Q: What does LAK on r2SCAN geometries give for an O atom (bonded to 1 In, 1 Ga and 1 Zn; to 1 In, 1 Ga and 2 Zn without the defect; 3.20 Å from the defect) at interstitial H (charge -1; as a hydroxyl; nearest metals In at 2.5 Å, Zn at 2.6 Å, In at 2.8 Å, Zn at 2.8 Å and Zn at 2.8 Å) in low-density a-InGaZnO₄ (ρ = 4.75 g/cm³) (remark: such values missed their lab check; a learned potential made the glass; metals trap two of the electrons, and in HSE06 such forms are almost never as stable as charge +1; includes a lasting rearrangement of the glass; the sign means little, as η is near 1)?
A: The NQCC C_Q for ¹⁷O is -4.63 MHz.